When Na2Li6Ir6As7 [P-6] is calculated with r2SCAN+rVV10, the formation energy is -0.4 eV per atom.
When Na2LuBiTe4 (10-1) [P2/c, monoclinic] is calculated with r2SCAN+rVV10, the ionization potential (IP) is 5.1 eV.